Calculated properties

[r2SCAN+rVV10] Cs₂Y₂PaS₆ (C2/m, no. 12): shortest Pa–S bond length = 2.74 Å, shortest Y–S bond length = 2.75 Å, shortest Cs–S bond length = 3.50 Å
[r²SCAN] BaSr₂IrO₆ (P2₁/c, no. 14): shortest Ir–O bond length = 1.93 Å, shortest Sr–O bond length = 2.48 Å, shortest Ba–O bond length = 2.52 Å
[r²SCAN] monoclinic neodymium aluminum borate (C2/c, no. 15): shortest B–O bond length = 1.36 Å, shortest Al–O bond length = 1.84 Å, shortest Nd–O bond length = 2.37 Å
[r²SCAN] Cu₄Au (Immm, no. 71): first-neighbor distance r(Cu–Cu) = 2.50 Å, shortest Cu–Au bond length = 2.68 Å
[r²SCAN] Ac₂(CN₂)NCl (Cmmm, no. 65): shortest C–N bond length = 1.23 Å, shortest Ac–N bond length = 2.44 Å, shortest Ac–Cl bond length = 3.26 Å
[r2SCAN+rVV10] LaCuTeS (R-3m): shortest Cu–Te bond length = 2.68 Å, shortest La–S bond length = 2.77 Å
[r²SCAN] Ba₃Cu₂Ga₉ (Immm, no. 71): shortest Cu–Ga bond length = 2.51 Å, first-neighbor distance r(Ga–Ga) = 2.65 Å, shortest Ba–Ga bond length = 3.36 Å, first-neighbor distance r(Ba–Ba) = 3.63 Å
[r2SCAN+rVV10] CsPbHoBr₆ (P312, no. 149): shortest Ho–Br bond length = 2.78 Å, shortest Pb–Br bond length = 3.02 Å, shortest Cs–Br bond length = 3.55 Å
[r2SCAN+rVV10] MgGaAlTe2Se2 (P1): shortest Al–Se bond length = 2.41 Å, shortest Ga–Se bond length = 2.43 Å, shortest Mg–Se bond length = 2.58 Å, shortest Ga–Te bond length = 2.61 Å
[r2SCAN+rVV10] K2Ho2US6 (C2/m): shortest U–S bond length = 2.71 Å, shortest Ho–S bond length = 2.72 Å, shortest K–S bond length = 3.19 Å
[r²SCAN] Sc₅Mg₂Rh₂Ga (P4/mbm, no. 127): shortest Sc–Rh bond length = 2.61 Å, shortest Sc–Ga bond length = 2.91 Å, shortest Mg–Rh bond length = 3.07 Å
[r2SCAN+U+rVV10] TlBiCo2Cl8 (R-3): shortest Co–Cl bond length = 2.20 Å, shortest Bi–Cl bond length = 2.72 Å, shortest Tl–Cl bond length = 3.55 Å
[r2SCAN+rVV10] Rb₃Th₂PuSe₆ (C2/m, no. 12): shortest Th–Se bond length = 2.96 Å, shortest Pu–Se bond length = 3.00 Å, shortest Rb–Se bond length = 3.38 Å
[r²SCAN] Sc₅HfN₆ (C2/m, no. 12): shortest Hf–N bond length = 2.22 Å, shortest Sc–N bond length = 2.25 Å
[r²SCAN] YZr2Al (Cmcm): shortest Zr–Al bond length = 3.01 Å, shortest Y–Al bond length = 3.15 Å
[r2SCAN+rVV10] Sr3Pd2Sb4 (C2/m): shortest Pd–Sb bond length = 2.71 Å, shortest Sr–Pd bond length = 3.12 Å, shortest Sr–Sb bond length = 3.38 Å
[r2SCAN+rVV10] Fr₂Ga₂SeS₃ (P1, no. 1): shortest Ga–S bond length = 2.28 Å, shortest Ga–Se bond length = 2.41 Å, shortest Fr–S bond length = 3.65 Å
[r²SCAN] Ti₅PdPt₂ (P-4m2, no. 115): first-neighbor distance r(Ti–Ti) = 2.43 Å, shortest Ti–Pd bond length = 2.52 Å, shortest Ti–Pt bond length = 2.73 Å
[r²SCAN] HfPd₂Cu (I4/mmm, no. 139): shortest Hf–Pd bond length = 2.78 Å, shortest Pd–Cu bond length = 2.78 Å
[r²SCAN] La4FeZn (C2/c): shortest La–Fe bond length = 2.89 Å, shortest La–Zn bond length = 3.23 Å
[r²SCAN] Y₇Fe₄C₉ (C2/m, no. 12): first-neighbor distance r(C–C) = 1.33 Å, shortest Fe–C bond length = 1.78 Å, shortest Y–C bond length = 2.44 Å
[r²SCAN] zinc pyrovanadate (P-1, no. 2): shortest V–O bond length = 1.65 Å, shortest Zn–O bond length = 1.96 Å
[r2SCAN+U] CoFeF₆ (P-1, no. 2): shortest Co–F bond length = 1.90 Å, shortest Fe–F bond length = 1.92 Å
[r²SCAN] Y₃CoAl₃Ge₂ (P-62m, no. 189): shortest Co–Al bond length = 2.60 Å, shortest Al–Ge bond length = 2.76 Å, shortest Y–Co bond length = 2.78 Å